Ba2 O6 Sn1 Y1 [Fm-3m] by DFT (PBEsol) → density of states within about 0.4 eV of the Fermi level 0.778 states/eV per atom, shear modulus (Hill average) 61.14 GPa, Young's modulus (Hill average) 158.0 GPa, elastic constant C11 250.1 GPa, elastic constant C12 64.84 GPa, elastic constant C44 46.01 GPa
Hg2 Se2 Te5 Zn5 [P1], Ga_Hg center (next to 4 Te), 1 in every 4 substituted by BLYP → theoretical widest gap near the Fermi level 0.214 eV, theoretical gap between filled and empty levels 0.000 eV
ZrSnTe2S2, sheet by r2SCAN+rVV10 → work function 5.57 eV
C6 Hf5 Ti1 [P-3m1], neutral Va_C center (site 3 of 3), 36-site supercell by r2SCAN+SOC → density of states within about 0.4 eV of the Fermi level 0.121 states/eV per atom
ordered La2S0.5Se2.5 [Immm], neutral Va_Se center (site 1 of 2), 30-atom host supercell, chemical potentials taken from the elemental phases by DFT (r2SCAN) → defect formation energy 4.21 eV
ordered In0.5Ga0.5P0.25As0.75 [Pm], Sb_P center, 1 in every 4 substituted by hybrid DFT (HSE06) → theoretical widest gap near the Fermi level 0.798 eV, theoretical gap between filled and empty levels 0.798 eV
face-centered cubic Ag, Re_Ag center, 1 in every 27 substituted by DFT (PBEsol) (remark: doubtful) → density of states within about 0.4 eV of the Fermi level 0.370 states/eV per atom, net spin moment of the cell 2.295 μB, largest spin moment on one atom 1.631 μB
Ag1 Sb4 Sn5 [Fmmm], In_Sn center (next to 1 Ag and 5 Sb), 1 in every 15 substituted by PET-OMAD-S (machine-learned potential) → substitution energy 0.07 eV
La2 Pt3 Si4 V1 [P-4m2], Zn_Si center (site 2 of 3), 1 in every 16 substituted by SevenNet-0 (machine-learned potential) → substitution energy 0.40 eV
Hf2 In1 Zn3 [Fmmm], neutral Va_Zn center (next to 6 Hf, 3 In and 2 Zn), 36-site supercell by DFT (r2SCAN) → density of states within about 0.4 eV of the Fermi level 0.484 states/eV per atom
C3 Nb5 W1 [P3m1], neutral Nb_W center, 36-site supercell by hybrid DFT (HSE06) → density of states within about 0.4 eV of the Fermi level 0.295 states/eV per atom
pyrite-type SiN2, (001) face, 6.7 Å slab by HSEsol → share of 589 nm light that the free film absorbs 0.000 %, share of 193 nm light that the free film absorbs 3.771 %